Q: What does DD-PBE0 on HSE06 geometries give for a substitutional Sn impurity at the Ga site neighboring a Ga vacancy in AsGa (charge -1, spin 1/2, about C1 symmetry, nucleus: As with 4 Ga at 2.45 to 2.48 Å, 4.07 Å from the atom with the most spin, the lower in isotropic coupling's size of 2 such) (remark: probably depends on the cell's size; sensitive to the k-mesh; rough, as it's sensitive to the k-mesh)?
A: The quadrupole coupling eQVzz/h of ⁷⁵As is 8.35 MHz.